First-principles data

| Formula | System | Functional | Remark | Closest bonding distance of adsorbate Ga to surface Al [Å] | Closest bonding distance of adsorbate Ga to surface Ni [Å] | Largest Δd(Ga-C) on adsorption [Å] |
|---|---|---|---|---|---|---|
| GaEt3 adsorbed on bare NiAl(110) | molecular adsorbate, areal density 1.08 nm⁻² | r²SCAN+rVV10 | at best metastable, as a reacted form is lower in r2SCAN+rVV10 | 2.71 | 2.49 | 0.148 |